Compound & Symmetry & System & Theory & Remark & Result \\
\hline
Nb1 S2 Te2 W1 & - & isolated sheet & DFT (LDA) & - & mean distance to the nearest neighbour 2.508 Å; height between the outermost atoms 3.987 Å; lattice constant a 3.271 Å; lattice constant b 5.785 Å; mean distance from S to its 3 nearest neighbours 2.403 Å; mean distance from Te to its 3 nearest neighbours 2.763 Å \\
MgSiO$_3$ (100) surface & C2/m, monoclinic & t$_{film}$ = 10.4 Å & DFT (PBE) & - & mean distance to the nearest neighbour 1.785 Å; distance between the film's outermost nuclei 9.288 Å; shortest distance between two atoms 1.630 Å \\
WGeSi (110) surface & I4mm, tetragonal & t$_{film}$ = 11.6 Å & DFT (PBE) & - & mean distance to the nearest neighbour 2.567 Å; distance between the film's outermost nuclei 9.717 Å; shortest distance between two atoms 2.496 Å \\
Cu$_2$HfP$_2$ (0001) surface & P-3m1, trigonal & t$_{film}$ = 12.2 Å & DFT (PBEsol) & - & mean distance to the nearest neighbour 2.318 Å; distance between the film's outermost nuclei 9.765 Å; shortest distance between two atoms 2.190 Å \\
zinc-blende AlP & F-43m & (110) surface, 7.7 Å film & DFT (r2SCAN) & - & mean distance to the nearest neighbour 2.326 Å; distance between the film's outermost nuclei 6.158 Å; shortest distance between two atoms 2.313 Å \\
NbWS3Se & Cm & sheet, 1 layer & PBE+D3(BJ) & - & mean distance to the nearest neighbour 2.441 Å; height between the outermost atoms 3.282 Å; lattice constant a 3.280 Å; lattice constant b 5.685 Å \\
rutile TiO$_2$ (101) surface & - & t$_{film}$ = 5.0 Å & DFT (PBE) & - & mean distance to the nearest neighbour 1.803 Å; distance between the film's outermost nuclei 3.986 Å; shortest distance between two atoms 1.794 Å \\
Zr2N & P42/mnm & (100) surface, 10.7 Å film & DFT (PBEsol) & - & mean distance to the nearest neighbour 2.222 Å; distance between the film's outermost nuclei 9.667 Å; shortest distance between two atoms 2.127 Å \\
TiVGe$_2$ (100) surface & Imm2, orthorhombic & t$_{film}$ = 6.4 Å & DFT (PBEsol) & - & mean distance to the nearest neighbour 2.511 Å; distance between the film's outermost nuclei 4.716 Å; shortest distance between two atoms 2.486 Å \\
hcp Y (0001) surface & P6$_3$/mmc, hexagonal & t$_{film}$ = 8.4 Å & DFT (PBEsol) & - & mean distance to the nearest neighbour 3.430 Å; distance between the film's outermost nuclei 5.464 Å; shortest distance between two atoms 3.430 Å \\
W2Si3Ge & Amm2 & (010) surface, 9.1 Å film & DFT (PBEsol) & - & mean distance to the nearest neighbour 2.531 Å; distance between the film's outermost nuclei 7.358 Å; shortest distance between two atoms 2.492 Å \\
HfCoNiSi$_2$ (100) surface & I-4m2, tetragonal & t$_{film}$ = 5.6 Å & DFT (PBE) & - & mean distance to the nearest neighbour 2.336 Å; distance between the film's outermost nuclei 4.183 Å; shortest distance between two atoms 2.192 Å \\
InSbTe$_3$ & C2/m, monoclinic & sheet, number of layers: 1 & PBE+D3(BJ) & - & mean distance to the nearest neighbour 2.961 Å; height between the outermost atoms 7.248 Å; lattice constant a 4.259 Å; lattice constant b 7.235 Å \\
Ir$_4$ZnAlB$_4$ (110) surface & C2/m, monoclinic & t$_{film}$ = 11.3 Å & DFT (PBEsol) & - & mean distance to the nearest neighbour 2.169 Å; distance between the film's outermost nuclei 10.48 Å; shortest distance between two atoms 1.935 Å \\
BNbO$_4$ (110) surface & I4$_1$/amd, tetragonal & t$_{film}$ = 4.4 Å & DFT (LDA) & - & mean distance to the nearest neighbour 1.566 Å; distance between the film's outermost nuclei 3.940 Å; shortest distance between two atoms 1.465 Å \\
KLi$_2$PS$_4$ (100) surface & I-42m, tetragonal & t$_{film}$ = 16.3 Å & DFT (PBE) & - & mean distance to the nearest neighbour 2.307 Å; distance between the film's outermost nuclei 15.52 Å; shortest distance between two atoms 2.035 Å \\
layered hexagonal AlN (11-20) surface & - & t$_{film}$ = 6.6 Å & DFT (PBE) & - & mean distance to the nearest neighbour 1.884 Å; distance between the film's outermost nuclei 5.047 Å; shortest distance between two atoms 1.873 Å \\
BaTe$_3$ (100) surface & P-42$_1$m, tetragonal & t$_{film}$ = 15.8 Å & DFT (PBEsol) & - & mean distance to the nearest neighbour 3.122 Å; distance between the film's outermost nuclei 15.12 Å; shortest distance between two atoms 2.966 Å \\
ZrTi4N5 & Immm & (001) surface, 15.3 Å film & DFT (PBE) & - & mean distance to the nearest neighbour 2.083 Å; distance between the film's outermost nuclei 13.73 Å; shortest distance between two atoms 1.989 Å \\
TiPtSi (001) surface & Pnma, orthorhombic & t$_{film}$ = 11.0 Å & DFT (PBEsol) & - & mean distance to the nearest neighbour 2.464 Å; distance between the film's outermost nuclei 9.515 Å; shortest distance between two atoms 2.366 Å \\
ordered MnSe$_{0.5}$Te$_{0.5}$ (11-20) surface & R3m, rhombohedral & t$_{film}$ = 4.2 Å & DFT (PBEsol) & not the ground state & mean distance to the nearest neighbour 2.501 Å; distance between the film's outermost nuclei 2.834 Å; shortest distance between two atoms 2.450 Å \\
VCoSi & - & (110) film, roughly 12 angstroms thick, using the ordered phase's crystallographic axes, outermost silicon atoms replaced by gallium & DFT (PBE) & - & mean distance to the nearest neighbour 2.315 Å; height between the outermost atoms 9.891 Å; distance from a replaced site to the nearest atom of the rest of the film 2.404 Å \\
BiSbTe$_3$ & Cm, monoclinic & sheet, number of layers: 1 & PBE+D3(BJ) & - & mean distance to the nearest neighbour 3.030 Å; height between the outermost atoms 7.544 Å; lattice constant a 8.589 Å; lattice constant b 14.87 Å \\
GaAl$_2$ (100) surface & C2/m, monoclinic & t$_{film}$ = 21.1 Å & DFT (PBEsol) & - & mean distance to the nearest neighbour 2.828 Å; distance between the film's outermost nuclei 18.95 Å; shortest distance between two atoms 2.826 Å \\
ZnSnN$_2$ (11-20) surface & R3m, rhombohedral & t$_{film}$ = 5.1 Å & DFT (PBE) & - & mean distance to the nearest neighbour 1.979 Å; distance between the film's outermost nuclei 3.529 Å; shortest distance between two atoms 1.935 Å \\
MoCrO4 & Cmmm & (100) surface, 9.7 Å film & DFT (PBE) & not the ground state & mean distance to the nearest neighbour 1.892 Å; distance between the film's outermost nuclei 9.000 Å; shortest distance between two atoms 1.790 Å \\
InSb (110) surface & - & t$_{film}$ = 11.7 Å & DFT (PBE) & - & mean distance to the nearest neighbour 2.860 Å; distance between the film's outermost nuclei 9.932 Å; shortest distance between two atoms 2.841 Å \\
fluorite-type CoSi$_2$ (111) surface & Fm-3m, cubic & t$_{film}$ = 15.3 Å & DFT (r2SCAN) & - & mean distance to the nearest neighbour 2.288 Å; distance between the film's outermost nuclei 13.59 Å; shortest distance between two atoms 2.266 Å \\
Cd$_3$HgS$_2$Se$_2$ (010) surface & Cm, monoclinic & t$_{film}$ = 10.8 Å & DFT (PBE) & - & mean distance to the nearest neighbour 2.566 Å; distance between the film's outermost nuclei 9.152 Å; shortest distance between two atoms 2.456 Å \\
SiCO$_4$ & - & (010) film, roughly 8 angstroms thick, using the ordered phase's crystallographic axes, outermost oxygen atoms replaced by tellurium & DFT (PBE) & - & mean distance to the nearest neighbour 1.490 Å; height between the outermost atoms 9.256 Å; distance from a replaced site to the nearest atom of the rest of the film 1.995 Å \\
pyrite-type PtBi2 & Pa-3 & (001) surface, 6.7 Å film & DFT (PBEsol) & - & mean distance to the nearest neighbour 2.686 Å; distance between the film's outermost nuclei 4.791 Å; shortest distance between two atoms 2.685 Å \\
Hf4AgCu & C2/m & (100) surface, 5.7 Å film & DFT (PBEsol) & - & mean distance to the nearest neighbour 2.775 Å; distance between the film's outermost nuclei 3.361 Å; shortest distance between two atoms 2.759 Å \\